DFT results

InLiSe (space group C2/m) by DFT (PBEsol) → theoretical density 4.286 g/cc, mean NN distance 2.536 Å, lattice parameter a 6.510 Å, cell length b 8.735 Å, lattice parameter c 10.98 Å, conventional unit cell angle β 94.84 degrees
FeCoNi intermetallic (space group #10), -1.6% axial strain in the [001] direction by DFT (PBE) → lattice parameter a 4.374 Å, cell length b 2.514 Å, lattice parameter c 6.043 Å, theoretical density 8.668 g/cc, mean NN distance 2.468 Å, shortest Fe nearest-neighbour distance 2.459 Å